First-principles data

When the initial uptake of bis(ethylcyclopentadienyl)ruthenium after the inhibitor aniline (100 Pa; a full layer wherever it stays) on bare Ru(0001) versus 4H-SiC(0001), with one OH on each top Si atom (precursor at 10 Pa) is calculated with transition-state theory on rev-vdW-DF2//r2SCAN+rVV10 (no better than guessing on published processes) (remark: this method missed its lab check on sticking probabilities; first steps on ideal surfaces, not a film's selectivity; this approach missed its lab check on selectivity; uptake on Ru(0001) may be too high; uptake on hydroxylated SiC may be too high), the log₁₀ of the uptake selectivity ratio, Ru(0001) over hydroxylated SiC, at 150 °C is 32.0, the log₁₀ of the uptake selectivity ratio, Ru(0001) over hydroxylated SiC, at 250 °C is 27.0 and the log₁₀ of the uptake selectivity ratio, Ru(0001) over hydroxylated SiC, at 350 °C is 23.5.
When substrate-free 1L 2H-MoS₂ containing an intralayer H interstitial is calculated with r2SCAN+rVV10 with spin–orbit coupling (remark: the same atoms are lower as another defect; such values missed their lab check), the trap level Et − Ev (1+/0) is 1.18 eV, the trap depth Ec − Et (1+/0) is 0.55 eV and the ε(+1/0) vs. vacuum is -4.94 eV.
When a Zn atom (bonded to 4 O; 2.81 Å from the defect) at interstitial H (charge -1; as a hydroxyl; nearest metals Ga at 2.4 Å, Zn at 2.5 Å, Ga at 2.5 Å, Zn at 2.7 Å and Zn at 2.8 Å) in a-InGaZnO₄ model prepared by cooling at 3 K/ps is calculated with LAK on r2SCAN geometries (remark: such values missed their lab check; a learned potential made the glass; it may ionize in a larger cell; metals trap two of the electrons, and in HSE06 such forms are almost never as stable as charge +1; includes a lasting rearrangement of the glass), the C_Q(⁶⁷Zn) is -20.6 MHz.
When the perovskite polymorph of SrHfO₃ ((111) film at 0% biaxial strain, space group Pnma, pseudocubic axes a ≤ b ≤ c, single domain at 0 K and fixed strain) is calculated with r2SCAN+rVV10 with PBEsol's Born charges and ε∞ (remark: not checked against measurements), the effective dielectric constant perpendicular to the film plane over a ±1 MV/cm field range is 29.1, the induced out-of-plane polarisation at a field of 1 MV/cm is 2.49 μC cm⁻² and the electrostatic energy density stored at 1 MV/cm along the film normal is 1.25 J/cm³.
We ran r2SCAN+rVV10 on In ad-cluster of 6 atoms on Al(111) (lowest flat-lying form) and found that its min. d(In–In), intracluster is 3.03 Å, its distance to the nearest surface Al atom is 2.89 Å, its μ_spin(cluster), Hirshfeld is 0.0 μB and its cluster/support interaction energy with the isolated cluster kept at its adsorbed geometry (positive for attraction) is 7.40 eV.
We ran CCSD(T)//ωB97X-D3(BJ) on the gas-phase electron-impact dissociative ionization Mo(CO)₂(NO) + e⁻ → NO⁺ + Mo(CO)₂ + 2e⁻ (remark: not checked against measurements; some of this molecule's thresholds have a large triples correction; spin-contaminated; a ground state's spin is unsure) and found that its thermochemical threshold at 0 K is 12.06 eV.
When the reaction CH3CH(CH2)NC(CH3)NCH(CH3)CH3* → CH3CH(CH3)NC(CH3)NC(CH2)CH3* + H* on Al-terminated θ-CuAl2(001) is calculated with rev-vdW-DF2 (remark: this method missed its lab check), the activation energy (Ea) relative to the adsorbed reactant state is 0.98 eV.
We ran HSE06 (partly with r2SCAN force constants) + T-matrix and Boltzmann transport on a Si_{As} center in cubic BAs [No. 216] (charge -1, no free-carrier scattering, 1e20 defects/cm³, 300 K, relaxation-time approximation) (remark: the same calculation in r2SCAN missed its lab check on dopants that give free carriers) and found that its ν at 50% cumulative κL is 3.9 THz and its phonon mean free path (MFP) at which cumulative κ reaches 50% of the total is 400 nm.